{"formula": "amorphous phase of InGaZnO4 (270 K/ps quench)", "case": "O atom (bonded to 1 In and 2 Ga; 3.95 Å from the defect) at an O vacancy (charge +2; the missing O was bonded to 2 In and 2 Zn; nearest metals Zn at 1.6 Å, Zn at 1.9 Å, In at 2.5 Å, In at 2.6 Å and Ga at 3.0 Å)", "xc": "HSE06 on r2SCAN geometries", "remark": "such values missed their lab check; a learned potential made the glass; includes a lasting rearrangement of the glass", "quadrupole coupling C_Q of ¹⁷O [MHz]": 4.14}
{"formula": "amorphous InZnO_x (In/Zn = 1/1)", "case": "O atom (bonded to 3 Zn; 3.59 Å from the defect) at an O vacancy (charge +2; the missing O was bonded to 2 In and 1 Zn; nearest metals In at 2.0 Å, In at 2.1 Å, Zn at 2.8 Å, Zn at 3.3 Å and Zn at 3.5 Å)", "xc": "r2SCAN meta-GGA", "remark": "such values missed their lab check; a learned potential made the glass", "quadrupole coupling C_Q of ¹⁷O [MHz]": 3.94, "field-gradient asymmetry η": 0.61}
{"formula": "amorphous InGaO_x (In/Ga = 1/5)", "case": "O atom (bonded to 3 Ga; 3.48 Å from the defect) at interstitial H (charge -1; as a hydroxyl; nearest metals Ga at 2.3 Å, Ga at 2.4 Å, In at 2.6 Å, Ga at 2.8 Å and Ga at 3.0 Å)", "xc": "HSE06 on r2SCAN geometries", "remark": "such values missed their lab check; a learned potential made the glass; metals trap two of the electrons, and in HSE06 such forms are almost never as stable as charge +1", "quadrupole coupling C_Q of ¹⁷O [MHz]": 6.44}
{"formula": "amorphous multicomponent oxide with In, Ga and Zn cations in a mole ratio of 10:1:1", "case": "O atom (bonded to 4 In; 3.04 Å from the defect) at an O vacancy (charge 0; the missing O was bonded to 3 In; nearest metals In at 1.8 Å, In at 2.3 Å, In at 2.3 Å, In at 3.1 Å and In at 3.6 Å)", "xc": "r2SCAN meta-GGA", "remark": "such values missed their lab check; a learned potential made the glass; it may ionize in a larger cell", "quadrupole coupling C_Q of ¹⁷O [MHz]": 3.49, "field-gradient asymmetry η": 0.64}
{"formula": "amorphous GaZnO_x (Ga/Zn = 5/1)", "case": "O atom (neighbours Ga at 1.82 Å (which has 4 O), Ga at 1.84 Å (5 O), Ga at 1.90 Å (4 O); 2.58 Å from the defect) at interstitial H (charge -1; as H on metal; nearest metals Ga at 1.6 Å, Ga at 2.5 Å, Ga at 2.8 Å, Ga at 3.0 Å and Ga at 3.3 Å)", "xc": "LAK on r2SCAN geometries", "remark": "such values missed their lab check; a learned potential made the glass; usually not the lowest form at this charge", "quadrupole coupling C_Q of ¹⁷O [MHz]": 5.14, "field-gradient asymmetry η": 0.34}
{"formula": "amorphous In-Ga-Zn oxide (In:Ga:Zn = 4:1:1)", "case": "O atom (bonded to 4 In at 2.12 to 2.30 Å), defect-free, quenched sample 1", "xc": "r2SCAN with semicore states", "remark": "such values missed their lab check; a learned potential made the glass", "quadrupole coupling C_Q of ¹⁷O [MHz]": 1.43}
{"formula": "amorphous multicomponent oxide with In, Ga and Zn cations in a mole ratio of 2:1:1", "case": "O atom (bonded to 2 In and 1 Ga; to 2 In and 2 Ga without the defect; 3.26 Å from the defect) at an O vacancy (charge 0; the missing O was bonded to 1 In, 1 Ga and 1 Zn; nearest metals Zn at 1.5 Å, Ga at 1.7 Å, In at 2.1 Å, Ga at 2.9 Å and Zn at 3.5 Å)", "xc": "LAK on r2SCAN geometries", "remark": "such values missed their lab check; a learned potential made the glass", "quadrupole coupling C_Q of ¹⁷O [MHz]": -3.92}
{"formula": "amorphous In-Ga-Zn oxide (In:Ga:Zn = 1:3:2)", "case": "O atom (neighbours Ga at 1.90 Å (which has 3 O), Ga at 1.91 Å (4 O), Zn at 2.17 Å (5 O), In at 2.19 Å (5 O); 2.96 Å from the defect) at an O vacancy (charge 0; the missing O was bonded to 1 In and 2 Ga; nearest metals Ga at 1.5 Å, Ga at 1.6 Å, In at 2.7 Å, Zn at 3.3 Å and In at 3.5 Å)", "xc": "r2SCAN meta-GGA", "remark": "such values missed their lab check; a learned potential made the glass; the sign means little, as η is near 1", "quadrupole coupling C_Q of ¹⁷O [MHz]": -3.15, "field-gradient asymmetry η": 0.86}
{"formula": "amorphous InGaO_x (In/Ga = 3/1)", "case": "O atom (bonded to 1 In and 2 Ga at 1.82 to 2.15 Å) (the lower in coupling of 2 such), defect-free, melt-quenched sample 4", "xc": "r2SCAN meta-GGA", "remark": "such values missed their lab check; a learned potential made the glass", "quadrupole coupling C_Q of ¹⁷O [MHz]": -5.39, "field-gradient asymmetry η": 0.53}
{"formula": "amorphous multicomponent oxide with In, Ga and Zn cations in a mole ratio of 5:1:3", "case": "O atom (bonded to 3 In and 1 Zn; 3.24 Å from the defect) at an O vacancy holding one H (charge +1; as H on metal; the missing O was bonded to 3 In and 1 Zn; nearest metals Zn at 1.6 Å, In at 2.1 Å, In at 2.6 Å, Zn at 3.0 Å and In at 3.0 Å)", "xc": "LAK on r2SCAN geometries", "remark": "such values missed their lab check; a learned potential made the glass", "quadrupole coupling C_Q of ¹⁷O [MHz]": -2.42}
{"formula": "amorphous multicomponent oxide with In, Ga and Zn cations in a mole ratio of 3:1:1", "case": "O atom (bonded to 2 In and 2 Zn at 1.92 to 2.18 Å), defect-free, melt-quenched sample 4", "xc": "r2SCAN meta-GGA", "remark": "such values missed their lab check; a learned potential made the glass", "quadrupole coupling C_Q of ¹⁷O [MHz]": 2.58, "field-gradient asymmetry η": 0.39}
{"formula": "amorphous multicomponent oxide with In, Ga and Zn cations in a mole ratio of 1:4:1", "case": "O atom (bonded to 1 In and 3 Ga; 3.70 Å from the defect) at interstitial H (charge +1; as a hydroxyl; nearest metals In at 2.5 Å, In at 2.7 Å, Ga at 3.0 Å, In at 3.2 Å and In at 3.3 Å)", "xc": "HSE06 on r2SCAN geometries", "remark": "such values missed their lab check; a learned potential made the glass", "quadrupole coupling C_Q of ¹⁷O [MHz]": 4.13}
{"formula": "amorphous-phase Ga2O3", "case": "O atom (bonded to 3 Ga at 1.83 to 1.93 Å) (the lower in coupling of 2 such), defect-free, melt-quenched sample 2", "xc": "HSE06 on r2SCAN geometries", "remark": "such values missed their lab check; a learned potential made the glass", "quadrupole coupling C_Q of ¹⁷O [MHz]": 6.06}
{"formula": "amorphous multicomponent oxide with In, Ga and Zn cations in a mole ratio of 5:1:6", "case": "O atom (bonded to 2 In and 2 Zn at 1.98 to 2.30 Å), defect-free, melt-quenched sample 3", "xc": "r2SCAN meta-GGA", "remark": "such values missed their lab check; a learned potential made the glass", "quadrupole coupling C_Q of ¹⁷O [MHz]": -2.27, "field-gradient asymmetry η": 0.23}
{"formula": "amorphous InZnO_x (In/Zn = 1/3)", "case": "O atom (bonded to 4 Zn at 1.98 to 2.09 Å), defect-free, melt-quenched sample 1", "xc": "LAK on r2SCAN geometries", "remark": "such values missed their lab check; a learned potential made the glass; the sign means little, as η is near 1", "quadrupole coupling C_Q of ¹⁷O [MHz]": -1.56}
{"formula": "amorphous InGaO_x (In/Ga = 2/1)", "case": "O atom (bonded to 2 In and 1 Ga at 1.84 to 2.13 Å), defect-free, melt-quenched sample 2", "xc": "r2SCAN meta-GGA", "remark": "such values missed their lab check; a learned potential made the glass", "quadrupole coupling C_Q of ¹⁷O [MHz]": 3.72, "field-gradient asymmetry η": 0.76}